Calculated properties

Li4GeO4 (space group P-1), +2% (001) biaxial strain, out-of-plane dimension fixed; rigid-ion Morse (force field); strain-induced change in total energy: 4.285 meV/atom; average of the two in-plane principal stresses (tension taken as positive): 3.220 GPa
FeSbO4 (space group Cmmm), -1.2% uniaxial strain along [010]; MACE-MPA-0 (machine-learned potential); volume per atom: 12 Å³ per atom